Computed values

* MnInAl (Pmmm): DFT (PBEsol) cell volume per atom 18 A^3/atom
* tetragonal K4H3F (I4/mmm), under 1.5 GPa: PET-MAD-S 1.6 (machine-learned potential) cell volume per atom 20 A^3/atom
* tetragonal Al3Pt4Ti (I4/mmm): r2SCAN meta-GGA cell volume per atom 15 A^3/atom
* trigonal Zn2Au2LuMg (P-3m1): revTPSS cell volume per atom 17 A^3/atom
* tetragonal Ga2Ba (I4_1/amd): r2SCAN-L cell volume per atom 29 A^3/atom
* cubic GaNaFr2Cl6 (Fm-3m): r2SCAN+D3(BJ)-ATM cell volume per atom 28 A^3/atom
* tetragonal SnAlNaO4 (I-4): DFT-LDA cell volume per atom 15 A^3/atom
* rhombohedral RhAcH6 (R-3m): PET-OMat-S+D3(BJ) (machine-learned potential) cell volume per atom 9 A^3/atom
* YC6 (R-3m): PET-OMat-S (machine-learned potential) cell volume per atom 10 A^3/atom
* Ga2Al2N3P (P3m1): DFT (PBEsol) cell volume per atom 13 A^3/atom
* trigonal Cd2MgS3 (P3m1): CAM-B3LYP cell volume per atom 25 A^3/atom
* rhombohedral ZnMg3Hg3Se7 (R3): PET-OMat-S (machine-learned potential) cell volume per atom 28 A^3/atom